First-principles data

otherwise passivated Si(001)-(2×1):Cl surface, reaction SiF4(g) → SiF3* + F* (dissociative adsorption) at the two atoms of one dimer (bare Si and bare Si), simulation cell of area 2.36 nm² | r2SCAN+rVV10 (remark: this method missed its lab check on barriers) | activation energy from the adsorbed state: 0.40 eV | transition-state energy relative to the separated reactants: 0.08 eV | reverse barrier height: 1.89 eV | effective barrier (largest climb from any state to a later one along the reaction path): 0.40 eV